| Formula | Space group | System | Functional | Remark | Result |
|---|---|---|---|---|---|
| Sc2S | P63mc | - | GGA-PBEsol | - | density of states within about 0.4 eV of the Fermi level 0.936 states/eV per atom |
| CoPtO4 | I4_1md | Fe-for-Co substitution (FeCo), substituted fraction x = 1/4 | GGA-PBEsol | doubtful | substitution energy -1.00 eV |
| Pb3CdSeTe3 | Pmmm | neutral Pb vacancy (VPb) (site 2 of 2), 32-atom supercell, referenced to the pure elements | SevenNet-0 (machine-learned potential) | - | defect formation energy 1.20 eV |
| InGa2Sb3 (010) surface | Cmc2_1 | 11.4 Å slab | GGA-PBEsol | - | electron affinity 4.22 eV |
| BaCuMnSe3 | Cmcm | (110) surface, 11.4 Å film | r2SCAN+rVV10 | doubtful: it includes the strain energy of another functional's geometry | surface energy 0.53 J/m² |
| RuWO5 (100) surface | Pmma | 5.8 Å slab | PBEsol+DMFT | - | largest lasting moment of a d shell in the paramagnet 0.474 μB; largest instantaneous moment of a d shell 1.657 μB; mass enhancement of the quasiparticles 1.259 |
| hexagonal GaS | - | Al-for-S substitution (AlS), substituted fraction x = 1/16 | HSE | doubtful: it includes the strain energy of another functional's geometry | substitution energy 4.51 eV |
| NaAgTe2O7 | Imma | - | GGA-PBEsol | - | volume 12.8 Å³ per atom |
| Pt4Ni5 | C2/m | - | SevenNet-l3i5 (machine-learned potential) | - | energy of formation -0.08 eV per atom |
| Bi4TeSe3S2 | Cm | - | HSE06+D3 | - | density 7.236 g/cm³; mean distance to the nearest neighbour 2.873 Å; lattice constant a 19.88 Å; lattice constant b 4.125 Å; lattice constant c 7.131 Å; β of the conventional cell 97.02 ° |
| Sc5GeTe4 (100) surface | I4/m | 13.7 Å slab | HSE | - | calculated band gap 0.00 eV |
| TiCrC | R3m | - | MS-B86bl | - | density of states within about 0.2 eV of the Fermi level 0.828 states/eV per atom; mean Fermi velocity 2.389 10⁵ m/s |
| ScRhGa5 | P4/mmm | Pd-for-Rh substitution (PdRh), substituted fraction x = 1/4 | HSE | - | density of states within about 0.4 eV of the Fermi level 0.238 states/eV per atom |
| Ca4Bi6O13 | Pm | Na-for-Ca substitution (NaCa), substituted fraction x = 1/8 | r²SCAN | - | net spin moment of the cell 1 μB; largest spin moment on one atom 0.223 μB |
| Hg4SSeTe2 | I-42m | neutral Hg vacancy (VHg), 32-atom supercell, referenced to the pure elements | r²SCAN | - | defect formation energy 1.69 eV |
| TiPd2Au4 | C2/m | - | EAM (force field) | - | bulk modulus 157 GPa |
| NaLiBe2As2 (11-20) surface | P-3m1 | 7.6 Å slab | GGA-PBEsol | - | electron affinity 3.14 eV |
| WAs2 | C2/m | - | rev-vdW-DF2 | - | density of states within about 0.4 eV of the Fermi level 0.415 states/eV per atom |
| FeCo3 | R-3m | neutral Fe vacancy (VFe), 36-atom host supercell, Fe-rich regime | r²SCAN | - | defect formation energy 1.43 eV |
| CaMgAuIn | Cmc21 | - | TM | doubtful: it includes the strain energy of another functional's geometry | energy of formation -0.50 eV per atom |
| Ba2Pd6AlSb | R-3m | - | r²SCAN | - | energy of formation -0.69 eV per atom |
| Ni3Ge (100) surface | Pmmn | 8.1 Å slab | r²SCAN | - | work function 4.97 eV |
| MgRu2Al3 | - | (110) thin film, with a thickness of about 9 Å, orientation given in the ordered crystal's own axes | HSE | - | work function 4.42 eV |
| Ni7PtAl4 | Pm | - | PET-OMat-S (machine-learned potential) | - | transverse speed of sound in a polycrystal 2.795 km/s; elastic Debye temperature 408.1 K |
| Nb4Rh (11-20) surface | R-3m | 9.1 Å slab | GGA-PBEsol | - | density of states within about 0.2 eV of the Fermi level 1.051 states/eV per atom |
| RuW3Ni2Cu2Al8 | Fmmm | - | PET-OMat-S (machine-learned potential) | - | bulk modulus 153 GPa |
| Ti2Fe3Ge2 | R3m | neutral Ge vacancy (VGe) (11-fold site), 28-atom simulation cell | PBEsol+DMFT | - | largest lasting moment of a d shell in the paramagnet 0.957 μB; largest instantaneous moment of a d shell 1.952 μB |
| Y3Zn2Al3 | Cmcm | neutral antisite Al on the Zn sublattice (AlZn), 48-atom simulation cell | GGA-PBEsol | - | density of states within about 0.4 eV of the Fermi level 0.699 states/eV per atom |
| Rb2Po3 | Cc | Ba-for-Rb substitution (BaRb) (site 2 of 2), substituted fraction x = 1/12 | GGA-PBEsol | - | calculated gap between filled and empty levels 0.000 eV |
| Ba2Zn2GeSn | P-6m2 | - | AM05 | - | density of states within about 0.4 eV of the Fermi level 0.399 states/eV per atom |
| Ru6Pt | R-3m | - | r²SCAN | - | volume 13.8 Å³ per atom |
| BaV2F6 | P-31m | - | SevenNet-l3i5 (machine-learned potential) | not the ground state | lowest optical phonon at the zone centre (negative if imaginary) 88.00 cm⁻¹ |